According to HSE, a missing Al atom paired with a Zn-for-Al substitution in AlN (charge -1, spin 3/2, about Cs symmetry, nucleus: Al with 4 N at 1.87 to 1.89 Å, 3.75 Å from the atom with the most spin, mean of 2 alike) has a quadrupole coupling eQVzz/h of ²⁷Al of -3.18 MHz, a field-gradient asymmetry η of 0.83, a net spin on the atom (in its Voronoi cell) of 0.000 electrons, a net s spin on the atom (in its PAW sphere) of -0.003 electrons, a net p spin on the atom (in its PAW sphere) of -0.005 electrons and a net d spin on the atom (in its PAW sphere) of 0.004 electrons. According to DD-PBE0 on HSE06 geometries, interstitial H paired with a missing Al atom in theta-Al₂O₃ (charge 0, spin 1, on the Al site with 4 O at a mean 1.77 Å, about C1 symmetry, nucleus: Al with 4 O at 1.75 to 1.80 Å, 3.4 Å from the atom with the most spin) has a quadrupole coupling eQVzz/h of ²⁷Al of -8.12 MHz and a net spin on the atom (in its Voronoi cell) of -0.004 electrons. At the HSE level, a Ti-for-Hf substitution paired with an Al-for-Hf substitution in HfZrO₄ (space group Pc, No. 7) (polar orthorhombic phase, Hf and Zr in alternate (001) planes, charge -2, spin 1/2, about C1 symmetry, nucleus: Al with 6 O at 1.89 to 2.10 Å, part of the defect, 3.61 Å from the atom with the most spin) shows a quadrupole coupling eQVzz/h of ²⁷Al of -6.35 MHz, a field-gradient asymmetry η of 0.58 and a net spin on the atom (in its Voronoi cell) of 0.000 electrons.